DFT results

Q: What does LAK + defect scattering theory give for a substitutional Sb impurity at the Si site in orthorhombic Si2Ti in Fddd, no. 70 (axes labelled so that c > b > a) (remark: not checked against measurements)?
A: The average residual resistivity per at.% over crystal directions, dilute limit is 1.29 μΩ cm per at.%.

Task: estimate the HSE06 on r2SCAN+rVV10 geometries result for sphalerite-structure GaN:Gd (33.3 at.% of cations) (relaxed lattice parameters and positions (zero stress), one Ga32Gd16N48 SQS, no configurational averaging) (remark: not checked against measurements; 4f levels left out).
Answer: valence band offset relative to the wurtzite phase (anion-aligned) 0.00 eV and conduction band minimum relative to that of the wurtzite phase, anion-aligned -0.03 eV

Q: What does B2GP-PLYP-D3(BJ)//ωB97X-D3(BJ) give for the gas-phase dissociative ionization e⁻ + Mo(NtBu)2(OH)2 → Mo(NtBu)2(OH) + OH⁺ + 2 e⁻ (remark: not checked against measurements)?
A: The 0 K thermochemical limit for the reaction is 17.50 eV.

Task: estimate the LDA on r2SCAN+rVV10 geometries result for a metal-ferroelectric-metal stack of (111)-oriented Pca2_1 Hf0.5Zr0.5O2 and Rh(111) electrodes at zero bias (ferroelectric: ordered alloy, 6 cation layers, single domain, electrodes: FCC Rh strained to the ferroelectric, interfaces: abrupt, polarization reference: cubic fluorite) (remark: the same calculation in HSE06 missed its lab check).
Answer: electron Schottky barrier height with polarization pointing away from the interface 1.74 eV, Schottky barrier for electrons Φ_Bn (P toward the contact) 1.82 eV, p-type Schottky barrier with polarisation pointing away from the interface 2.23 eV and hole Schottky barrier height with polarization pointing toward the interface 2.15 eV

Task: estimate the ωB97M-V//ωB97X-D3(BJ) result for gaseous Ir(acac)⁻ (anion of: (acetylacetonato)iridium) (remark: a ground state's spin is unsure).
Answer: GS spin multiplicity 4

Q: What does DFT-r2SCAN give for interstitial F in cubic W in Im-3m, no. 229 (ground-state site, F–W coordination number 4, fluorine uptake from HF with H2 evolution) (remark: not checked against measurements)?
A: The solution energy without ZPE correction is 5.70 eV and the E_sol (with ZPE) is 5.68 eV.

Q: What does DD-PBE0 on r2SCAN geometries give for a single La interstitial in amorphous SiO2 containing one OH group for every six Si atoms (charge state 0, averaged over the lowest-energy site in each cell) (remark: not checked against measurements; the glass is a bond-switching model; this method may prefer other sites)?
A: The incorporation energy relative to an isolated La atom is -4.56 eV.

Task: estimate the LAK on r2SCAN geometries result for a Ga atom (bonded to 4 O; 3.63 Å from the defect) at an O vacancy (charge +2; the missing O was bonded to 1 In, 1 Ga and 2 Zn; nearest metals Zn at 1.9 Å, Ga at 2.4 Å, Zn at 2.5 Å, In at 2.6 Å and Ga at 3.4 Å) in a-InGaZnO4 (remark: such values missed their lab check; a learned potential made the glass; includes a lasting rearrangement of the glass).
Answer: ⁷¹Ga C_Q 17.2 MHz

Task: estimate the transition-state theory on r2SCAN+rVV10 result for the reaction Hf(NEtMe)4 → Hf(NEtMe)3* + NEtMe* (Hf(NEtMe)4 = tetrakis(ethylmethylamido)hafnium) on (2×2)-O/Ru(0001) with 1/4 ML of O at hcp sites (lateral cell area 1.01 nm², under 10 Pa of gas) (remark: this method missed its lab check on sticking probabilities; crowded by its periodic images).
Answer: log10 of the pre-exponential factor for the reaction from the adsorbed state in s⁻¹ at 250 °C 12.7 and common logarithm of the forward reaction rate coefficient (per second, from the adsorbed state) at 250 °C 11.2

Task: estimate the transition-state theory on rev-vdW-DF2//r2SCAN+rVV10 result for the reaction H* + H* → H2(g) (recombinative desorption) at neighbouring atoms of two dimers in one row (Si-H and Ge-H) on otherwise clean Si(001)-2×1 (2.36 nm² cell) (remark: r2SCAN+rVV10 missed its lab check on barriers; the reference surface relaxed to a lower form).
Answer: decadic logarithm of the kinetic constant for passing over the barrier, k in s⁻¹, at 400 °C 1.5, decadic logarithm of the kinetic constant for passing over the barrier, k in s⁻¹, at 600 °C 4.2, decadic logarithm of the kinetic constant for passing over the barrier, k in s⁻¹, at 800 °C 6.0 and decadic logarithm of the kinetic constant for passing over the barrier, k in s⁻¹, at 1000 °C 7.2

Q: What does DFT-HSE06 give for a N–N defect pair (N_i–N_i) in GaN (+1 charge state, S = 1/2, symmetry close to C1)?
A: The spin population summed over all Ga atoms is 0.07 electrons and the spin population summed over all N atoms is 0.93 electrons.

Task: estimate the CCSD(T)//ωB97X-D3(BJ) result for the vapor-phase elimination of atomic Cl from PCl2(NCO) to give PCl(NCO) (remark: not checked against measurements).
Answer: energy required to break the bond at T = 0 K 3.25 eV

Task: estimate the r2SCAN-D4//PBE0-D3(BJ) result for the gas-phase reaction TiEt4 + NH3 → TiEt3(NH2) + C2H6 (remark: not checked against measurements; the barrier from the reactants' complex may be much higher).
Answer: one-step barrier height in enthalpy at 298 K with respect to the free reactants 34.4 kJ/mol

Task: estimate the PBEsol on HSE06 geometries result for interstitial O next to interstitial O in alpha-quartz SiO2 in P3221 (charge +1, spin 1/2, about C2 symmetry, nucleus: O with 2 Si at 1.64 Å, 2.08 Å from the atom with the most spin, mean of 2 alike) (remark: the sign means little, as η is near 1).
Answer: nuclear quadrupole coupling constant of ¹⁷O -4.84 MHz

Q: What does r2SCAN+rVV10 give for HfO2, tetragonal, S.G. P42/nmc, 6.25% of cation sites occupied by Si (ε_xx = ε_yy = -2% referred to the polar phase's (001) plane, this phase's own lowest-energy orientation, one SQS realization, Hf30Si2O64) (remark: this method missed its lab check; the tetragonal cell is distorted, and is tetragonal only on average)?
A: The mean static relative permittivity at constant strain is 25.8, the out-of-plane static permittivity at constant strain, with the four-fold axis perpendicular to the film is 20.4, the smallest principal value of ε_r^S (static) is 18.6, the intermediate principal static dielectric constant at constant strain is 23.5 and the maximum principal value of the clamped static dielectric tensor (constant strain) is 35.3.

Task: estimate the scalar-relativistic CCSD(T) result for an isolated Si⁰–Se⁰ atom pair (lowest state found, referenced to the free atoms) (remark: not checked against measurements).
Answer: interaction energy at a separation of 1.8 Å -4.126 eV and interaction energy at a separation of 2 Å -5.371 eV

Q: What does B2GP-PLYP-D3(BJ)//ωB97X-D3(BJ) give for the gas-phase dissociative ionization e⁻ + LaH → La + H⁺ + 2 e⁻ (remark: not checked against measurements; includes a large, rough spin-orbit shift; spin-contaminated; an atom's spin-orbit lowering may be too small)?
A: The 0 K thermochemical limit for the reaction is 16.17 eV.

Task: estimate the HSE06 on r2SCAN geometries result for an O atom (bonded to 2 In and 1 Ga; 2.40 Å from the defect) at interstitial H (charge -1; as H on metal; nearest metals In at 1.8 Å, In at 2.0 Å, Ga at 2.8 Å, In at 3.0 Å and Ga at 3.1 Å) in a-In-Ga-O (cation ratio In:Ga = 3:1) (remark: such values missed their lab check; a learned potential made the glass; usually not the lowest form at this charge).
Answer: ¹⁷O quadrupole coupling constant (C_Q) -3.65 MHz

Q: What does r2SCAN on r2SCAN+rVV10 geometries give for a free-standing (011) film of 8 cation layers cut from non-polar orthorhombic (Pbcn) ZrO2 (indexed on a 5.0 × 5.6 × 5.2 Å cell, with 3 H2O taken up on each face per 38 Å² cell) (remark: the same calculation in r2SCAN+rVV10 missed its lab check; the Pbcn crystal isn't quite a minimum; rough, as the bare film leaves this phase)?
A: The average adsorption energy E_ads per H2O molecule, referenced to the clean slab (negative if favourable) is -1.433 eV.

Task: estimate the HSE06 ΔSCF on HSE06+D3(BJ) geometries result for a Se atom (bonded to 3 W at 2.52 Å; 1.6 Å into the monolayer WSe2 from the interface) in a stack of h-BN on monolayer WSe2 (remark: atoms' shifts narrowly missed their lab check; one small model of the interface).
Answer: core-level Se 3d binding-energy shift (relative to the mean line inside the monolayer WSe2) 0.00 eV

Task: estimate the LDA on PBEsol geometries result for oxygen atoms inserted at random interstitial positions in hexagonal Pd2Si in P-62m, no. 189 (3.2 defects per 100 lattice sites) (remark: many defects may have changed form on relaxing; a cell changed shape, which a film might not allow).
Answer: density of states at the Fermi level 0.25 states/(eV atom)

Q: What does rev-vdW-DF2//r2SCAN+rVV10 give for Cl-adsorbed Al(100) (θ = 6.3 Cl/nm², initially adsorbate-free surface) (surface unit cell of 1.27 nm²) (remark: a rebuilt layer, which a real surface needn't reach; r2SCAN+rVV10 missed its lab check on level shifts)?
A: The vacuum level relative to the Fermi level is 5.49 eV and the ΔΦ relative to the unmodified surface is 1.05 eV.

Task: estimate the PBEsol on r2SCAN+rVV10 geometries result for a vacuum-separated HfO2 (011) slab containing 8 cation layers and constructed from the monoclinic structure (space group P21/c) (HF adsorbed on both faces, 3 per 37 Å² on each) (remark: not checked against measurements).
Answer: surface energy σ (mean of both faces, relative to the crystal and free HF at 0 K) -0.86 J m⁻², relative energy (references: bulk monoclinic P21/c and free HF, 0 K) -250.7 meV per cation and average adsorption energy E_ads per HF molecule, referenced to the clean slab (negative if favourable) -1.936 eV

Q: What does r2SCAN+rVV10 give for the HCl adsorption complex on clean Ag(111) (non-dissociative adsorption, θ = 0.87 nm⁻²) (remark: this method missed its lab check)?
A: The adsorption energy (negative if bound) is -0.24 eV.